Computed values

Within DFT (PBE), cubic PbRuO3 in Pm-3m (at p = 2.5 GPa) is found to have a lattice constant a of 3.964 Å, a density of 9.499 g/cm³, a mean distance to the nearest neighbour of 2.146 Å, a shortest distance from Ru to its first shell of neighbours of 1.982 Å, a longest distance from Ru to its first shell of neighbours of 1.982 Å and a change in volume of -1.502 %.
Within DFT (PBE), tetragonal Li2TaNbO6 in P4/m (at p = 5 GPa) is found to have a lattice constant a of 5.353 Å, a lattice constant c of 3.912 Å, a density of 5.685 g/cm³, a mean distance to the nearest neighbour of 2.044 Å, a shortest distance from Ta to its first shell of neighbours of 1.956 Å and a longest distance from Ta to its first shell of neighbours of 1.982 Å.
Gd2RhAs3 in Pnma was studied in PBE+U, where its lattice constant a equals 7.489 Å, its lattice constant b equals 4.180 Å and its lattice constant c equals 17.28 Å.
orthorhombic ZrGe2SiO8 in Imm2 (at p = 4 GPa) was studied in DFT (r2SCAN), where its lattice constant a equals 6.211 Å, its lattice constant b equals 6.390 Å, its lattice constant c equals 5.873 Å, its density equals 5.593 g/cm³, its mean distance to the nearest neighbour equals 1.838 Å and its mean distance from the Zr site to its 6 nearest neighbours equals 2.040 Å.
Within DFT (PBEsol), NiAs-type chromium monotelluride is found to have a lattice constant a of 4.032 Å, a lattice constant c of 5.926 Å, a density of 7.148 g/cm³, a mean distance to the nearest neighbour of 2.759 Å, a shortest distance from Cr to its first shell of neighbours of 2.759 Å and a longest distance from Cr to its first shell of neighbours of 2.963 Å. In the lab, it shows a = 3.98, c = 6.21 Å (NiAs type (B8)).
rhombohedral GaAlNP in R3m (at p = 5 GPa) was studied in DFT (PBE), where its lattice constant a equals 3.487 Å, its lattice constant c equals 17.36 Å, its density equals 3.861 g/cm³, its mean distance to the nearest neighbour equals 2.025 Å, its shortest distance from Ga to its first shell of neighbours equals 2.094 Å and its longest distance from Ga to its first shell of neighbours equals 2.320 Å.
SnWS3Se in P3m1 (+2% biaxial strain in the (0001) plane) was studied in r2SCAN+D3(BJ), where its lattice constant a equals 3.470 Å, its lattice constant c equals 12.31 Å, its density equals 6.179 g/cm³, its mean distance to the nearest neighbour equals 2.540 Å, its shortest distance from Sn to its first shell of neighbours equals 2.569 Å and its longest distance from Sn to its first shell of neighbours equals 2.575 Å.
monoclinic Bi3SbTe6 in Pm ([100] axis strained uniaxially by -1.2%) was studied in r2SCAN+D3(BJ), where its lattice constant a equals 7.474 Å, its lattice constant b equals 4.377 Å, its lattice constant c equals 10.77 Å, its density equals 7.322 g/cm³, its mean distance to the nearest neighbour equals 3.054 Å and its shortest distance from Sb to its first shell of neighbours equals 2.951 Å.
Within DFT (r2SCAN), monoclinic WTi3O8 in C2/m (+2% (001) biaxial strain) is found to have a lattice constant a of 9.505 Å, a lattice constant b of 6.066 Å, a lattice constant c of 4.533 Å, a density of 5.787 g/cm³, a mean distance to the nearest neighbour of 1.976 Å and a shortest distance from W to its first shell of neighbours of 1.961 Å.
Within PBE+D3(BJ), In3GaTe2Se2 in P3m1 (+0.8% uniaxial strain along [11-20]) is found to have a lattice constant a of 4.121 Å, a lattice constant c of 16.89 Å, a density of 5.503 g/cm³, a mean distance to the nearest neighbour of 2.709 Å, a shortest distance from Se to its first shell of neighbours of 2.584 Å and a longest distance from Se to its first shell of neighbours of 2.684 Å.
Within DFT (PBEsol), monoclinic WC3O8 in C2 (at p = 16 GPa) is found to have a lattice constant a of 5.317 Å, a lattice constant b of 5.817 Å, a lattice constant c of 6.481 Å, a density of 5.772 g/cm³, a mean distance to the nearest neighbour of 1.422 Å and a shortest distance from W to its first shell of neighbours of 1.941 Å.
ScNb3 in P2/m (-2% uniaxial strain along [100]) was studied in DFT (PBEsol), where its lattice constant a equals 2.788 Å, its lattice constant b equals 4.703 Å, its lattice constant c equals 5.640 Å, its density equals 7.359 g/cm³, its mean distance to the nearest neighbour equals 2.788 Å and its shortest distance from Nb to its first shell of neighbours equals 2.788 Å.
Within DFT-LDA, orthorhombic SnSi2O6 in C222 is found to have a lattice constant a of 5.155 Å, a lattice constant b of 9.431 Å, a lattice constant c of 5.818 Å, a density of 3.181 g/cm³, a mean distance to the nearest neighbour of 1.635 Å and a shortest distance from O to its first shell of neighbours of 1.597 Å.
hexagonal Pd6GeSi2 in P-6 (at p = 9 GPa) was studied in DFT (PBEsol), where its lattice constant a equals 6.483 Å, its lattice constant c equals 3.358 Å, its density equals 10.43 g/cm³ and its mean distance to the nearest neighbour equals 2.445 Å.
Within rev-vdW-DF2, monoclinic Mg3GeO4 in Cm (at p = 6 GPa) is found to have a lattice constant a of 4.221 Å, a lattice constant b of 4.170 Å, a lattice constant c of 9.502 Å, a density of 4.234 g/cm³, a mean distance to the nearest neighbour of 2.001 Å and a shortest distance from Mg to its first shell of neighbours of 1.961 Å.
Within DFT (PBEsol), monoclinic Ti3PtSi4 in Pm (-1.5% (001) biaxial strain) is found to have a lattice constant a of 4.849 Å, a lattice constant b of 3.661 Å, a lattice constant c of 6.476 Å, a density of 6.517 g/cm³, a mean distance to the nearest neighbour of 2.440 Å and a shortest distance from Pt to its first shell of neighbours of 2.411 Å.
Within DFT (PBE), Li8HfO6 in R-3 is found to have a lattice constant a of 5.492 Å, a lattice constant c of 15.48 Å, a density of 4.065 g/cm³, a mean distance to the nearest neighbour of 1.942 Å, a shortest distance from O to its first shell of neighbours of 1.895 Å and a longest distance from O to its first shell of neighbours of 2.139 Å.
Within DFT (PBE), CuPt-ordered InGaSb2 in R3m (at 1.5 GPa) is found to have a lattice constant a of 4.482 Å, a lattice constant c of 22.01 Å, a density of 5.570 g/cm³, a mean distance to the nearest neighbour of 2.705 Å, a shortest distance from Ga to its first shell of neighbours of 2.659 Å and a longest distance from Ga to its first shell of neighbours of 2.715 Å.
Within PBE+D3(BJ), triclinic ordered ZrBr2.5Cl1.5 in P1 (+1.2% (010) biaxial strain) is found to have a lattice constant a of 6.445 Å, a lattice constant b of 6.491 Å, a lattice constant c of 7.855 Å, a density of 3.639 g/cm³, a mean distance to the nearest neighbour of 2.493 Å and a shortest distance from Cl to its first shell of neighbours of 2.332 Å.
InAlPSb in R3m (+1.5% biaxial strain in the (0001) plane) was studied in DFT (PBE), where its lattice constant a equals 4.323 Å, its lattice constant c equals 21.13 Å, its density equals 4.290 g/cm³, its mean distance to the nearest neighbour equals 2.599 Å, its shortest distance from P to its first shell of neighbours equals 2.571 Å and its longest distance from P to its first shell of neighbours equals 2.579 Å.
cubic SrCaFeNbO6 in F-43m (at p = 5 GPa) was studied in DFT (PBE), where its lattice constant a equals 7.714 Å, its density equals 5.388 g/cm³, its mean distance to the nearest neighbour equals 2.066 Å, its shortest distance from Ca to its first shell of neighbours equals 2.728 Å, its longest distance from Ca to its first shell of neighbours equals 2.728 Å and its change in volume equals -5.340 %.
cubic TmYAg2 in Fm-3m (+0.75% (111) biaxial strain) was studied in DFT (PBE), where its lattice constant a equals 7.320 Å, its density equals 8.022 g/cm³, its mean distance to the nearest neighbour equals 3.144 Å, its shortest distance from Y to its first shell of neighbours equals 3.143 Å, its longest distance from Y to its first shell of neighbours equals 3.178 Å and its strain normal to the (111) plane equals -0.468 %.
A freestanding sheet of molybdenum trioxide was studied in DFT (PBE), where its lattice constant a equals 3.679 Å, its lattice constant b equals 3.930 Å, its mean distance to the nearest neighbour equals 1.766 Å and its height between the outermost atoms equals 6.384 Å.
Within DFT-LDA, In2BrI in Cm (-2% biaxial strain in the (001) plane) is found to have a lattice constant a of 14.81 Å, a lattice constant b of 4.455 Å, a lattice constant c of 12.97 Å, a density of 5.960 g/cm³, a mean distance to the nearest neighbour of 3.056 Å and a shortest distance from Br to its first shell of neighbours of 2.987 Å.
Within DFT (PBEsol), orthorhombic CoNi2Si6 in Immm (-1.5% (001) biaxial strain) is found to have a lattice constant a of 3.725 Å, a lattice constant b of 5.252 Å, a lattice constant c of 11.47 Å, a density of 5.102 g/cm³, a mean distance to the nearest neighbour of 2.288 Å and a shortest distance from Si to its first shell of neighbours of 2.281 Å.
Within DFT (PBEsol), beta-silicon nitride ([0001] axis strained uniaxially by -1.5%) is found to have a lattice constant a of 7.670 Å, a lattice constant c of 2.875 Å, a density of 3.180 g/cm³, a mean distance to the nearest neighbour of 1.735 Å, a shortest distance from Si to its first shell of neighbours of 1.735 Å and a longest distance from Si to its first shell of neighbours of 1.745 Å. As measured, unstrained Si3N4 (β, P63/m) has a = 7.608, c = 2.91 Å and a density of 3.2 g/cm³ (whisker).
Within DFT (r2SCAN), orthorhombic Ga6AlSb7 in Imm2 is found to have a lattice constant a of 4.347 Å, a lattice constant b of 30.40 Å, a lattice constant c of 6.134 Å, a density of 5.316 g/cm³, a mean distance to the nearest neighbour of 2.656 Å and a shortest distance from Al to its first shell of neighbours of 2.667 Å.
1T-niobium diselenide was studied in PBE+D3(BJ), where its lattice constant a equals 3.424 Å, its lattice constant c equals 6.105 Å, its density equals 6.720 g/cm³, its mean distance to the nearest neighbour equals 2.596 Å, its shortest distance from Se to its first shell of neighbours equals 2.596 Å and its longest distance from Se to its first shell of neighbours equals 2.596 Å. Measurements on it find a = 3.53, c = 6.29 Å (CdI2 type, listed with 1050 C). Measurements on NbSe2 (2H, P63/mmc) find a density of 6.3 g/cm³.
Within rev-vdW-DF2, monoclinic Ge3C5 in Cm (at p = 3 GPa) is found to have a lattice constant a of 11.73 Å, a lattice constant b of 3.098 Å, a lattice constant c of 5.348 Å, a density of 4.770 g/cm³, a mean distance to the nearest neighbour of 1.614 Å and a shortest distance from C to its first shell of neighbours of 1.353 Å.
rhombohedral RhCo in R-3m (+1.2% (11-20) biaxial strain) was studied in DFT (PBE), where its lattice constant a equals 2.667 Å, its lattice constant c equals 12.89 Å, its density equals 10.25 g/cm³, its mean distance to the nearest neighbour equals 2.630 Å, its shortest distance from Rh to its first shell of neighbours equals 2.630 Å and its longest distance from Rh to its first shell of neighbours equals 2.667 Å.
Within DFT (PBEsol), monoclinic ordered Hf0.75Zr0.25N in C2/m ([001] axis strained uniaxially by +1%) is found to have a lattice constant a of 10.55 Å, a lattice constant b of 3.178 Å, a lattice constant c of 5.576 Å, a density of 12.33 g/cm³, a mean distance to the nearest neighbour of 2.241 Å and a shortest distance from Hf to its first shell of neighbours of 2.226 Å.
Within DFT (PBEsol), monoclinic RuCoNi2Si8 in Cm ([100] axis strained uniaxially by +3%) is found to have a lattice constant a of 13.14 Å, a lattice constant b of 3.782 Å, a lattice constant c of 6.578 Å, a density of 5.185 g/cm³, a mean distance to the nearest neighbour of 2.324 Å and a shortest distance from Co to its first shell of neighbours of 2.296 Å.